Within r²SCAN+rVV10, the reaction MoO2Cl2 → MoOCl2* + O* at a full inhibitor layer of 3-hexyne (bound by hexyne → C6H9* + ½ H2; 3.2 per nm²), less one molecule per cell, on bare Ru(0001) (1.57 nm² cell) (remark: not checked against measurements) is found to have a reaction energy before product desorption, relative to the separated reactants of -1.56 eV.

CCN(ads) → CN(ads) + C(ads) on mixed-terminated (Al/Sc) Al3Sc(111) was studied in optB88-vdW//rev-vdW-DF2 (remark: not checked against measurements; an adsorbed atom has sunk below the surface; the surface itself rearranges), where its ΔE of reaction with adsorbates at infinite separation equals -0.20 eV.

the reaction Mo(CH3)* → Mo* + CH3* on Mo(110) was studied in rev-vdW-DF2 (remark: this method puts whole depositions too far uphill), where its ΔE of reaction with adsorbates at infinite separation equals -0.47 eV.

CHCO* → CHC* + O* on Rh(211) was studied in RPBE//rev-vdW-DF2 (remark: not checked against measurements), where its ΔE of reaction with adsorbates at infinite separation equals -0.39 eV.

the reaction Ir(EtCp)(chd)* + O* → Ir(EtCp)* + cyclo[CH(O)CHCH2CH2CHCH]* on Ir(211) (chd: 1,3-cyclohexadiene) was studied in optB88-vdW//rev-vdW-DF2 (remark: this method puts whole depositions too far uphill), where its ΔE of reaction with adsorbates at infinite separation equals -0.04 eV.

Within ωB97M-V//r²SCAN+rVV10, the reaction O-H* + HfCp2Cl2 → O-Hf(C5H5)2Cl* + HCl (HfCp2Cl2 = dichlorobis(cyclopentadienyl)hafnium) at a full inhibitor layer of acetic acid (bound by AcOH + OH* → C2H3O2* + H2O; 3.4 per nm²), less one molecule per cell, on a-SiO2 with an OH site density of 4.1 sites/nm² (lateral cell area: 1.45 nm²) (remark: not checked against measurements; one patch of a glass that a learned potential made; the slab has a lower form) is found to have a reaction energy before product desorption, relative to the separated reactants of -0.01 eV.

The reaction O-H* + Mo(NtBu)2(NMe2)2 → O-Mo(NtBu)2(NMe2)* + HNMe2 (first ligand exchange) on OH-terminated α-Al2O3(0001) with a bridging-OH coverage of 15.3 per nm² (1.37 nm² slab cell) was studied in rev-vdW-DF2//r²SCAN+rVV10 (remark: not checked against measurements; other bonds change too), where its ΔE_rxn from the separated reactants to the separated products equals -1.25 eV and its reaction energy excluding product desorption (separated reactants to adsorbed products) equals -0.49 eV.

CH3CH2CH3(ads) → CH3CHCH3(ads) + H(ads) on Si-terminated C54-phase TiSi2(111) was studied in rev-vdW-DF2 (remark: not checked against measurements), where its ΔE of reaction with adsorbates at infinite separation equals 0.11 eV.